Formula, System, Functional, Remark, Result
melt-quenched amorphous InGaZnO4 (quench rate 270 K/ps), "O atom (neighbours Ga at 2.07 Å (which has 5 O), In at 2.16 Å (6 O), In at 2.16 Å (6 O), In at 2.19 Å (4 O); 2.85 Å from the defect) at an O vacancy (charge +1; the missing O was bonded to 1 In and 2 Zn; nearest metals Zn at 1.7 Å, In at 1.9 Å, Zn at 2.3 Å, In at 3.3 Å and Zn at 3.3 Å)", r2SCAN, a learned potential made the glass; it may ionize in a larger cell; this form is never the stable one in HSE06, N_s↑ − N_s↓ in the atom's PAW sphere 0.007 electrons; p contribution to the atom's net spin in its projector augmented-wave (PAW) sphere 0.043 electrons
third intermediate in the aqueous cleavage of the Si-N bond of SiF3-N(SiH3)2 (a cluster model of silicon nitride) by water (helped by ethylenediamine), "3 further explicit waters, etchant at 1 mol/L, associative path; at this point: adduct", B3LYP-D4/C-PCM, -, Si-N bond distance (bond to the leaving group) 1.862 angstrom